Calculated properties

Compound	Symmetry	System	Functional	Result
Cu2InSb	No. 26	-	MACE-MPA-0 (machine-learned potential)	Debye temperature Θ_D from the average sound velocity 175.2 K
KMgAsO4	No. 5	-	MACE-MPA-0 (machine-learned potential)	average volume per atom 18.3 Å^3/atom
Y8P3Se4S	R-3m	-	SCAN	mean density of states in a window of roughly ±0.4 eV centred on E_F 0.332 states/eV per atom
Ta5NbSi4	No. 83	-	MS-B86bl	formation enthalpy -0.53 eV per atom
Na2TlPO4	No. 121	(100) surface plane, 14.1 Å thin film	r2SCAN+D3(BJ)	surface energy per unit area 0.74 J/m²
Ir4Co	No. 87	-	LDA	mean density of states in a window of roughly ±0.2 eV centred on E_F 1.210 states/eV per atom; spin polarization near the Fermi level 3.36 %; largest single-site spin moment (m_max) 0.565 μ_B
RuO2	P42/mnm	-	r2SCAN+rVV10	mean density of states in a window of roughly ±0.4 eV centred on E_F 0.605 states/eV per atom
B12SbP	No. 160	-	r2SCAN	harmonic average of the effective mass of holes over crystal directions 0.622 m_0